DFT results

Sc3Zr3Ru3Cu2Pt in Imm2 by PBEsol → bulk modulus K 154 GPa
RbNiH in Cmcm by HSE06 → D(E) averaged from about 0.2 eV below to about 0.2 eV above EF 0.140 states/eV per atom, degree of spin polarisation around EF -6.36 %, isotropic shear modulus μ (Hill approximation) 8.07 GPa, VRH-averaged elastic modulus E 20.95 GPa, largest atomic spin magnetic moment 0.629 μB, Hill-averaged Poisson ratio 0.298
RbCl in P63/mmc by r2SCAN → formation enthalpy -2.19 eV atom⁻¹; vs experiment: RbCl (Fm-3m): formation enthalpy = -435.4 kJ/mol, or -2.256 eV/atom (298 K)
CsK2OCl in P4/mbm by PBEsol (remark: doubtful) → directional harmonic mean hole mass ⟨1/mh*⟩⁻¹ 0.834 mₑ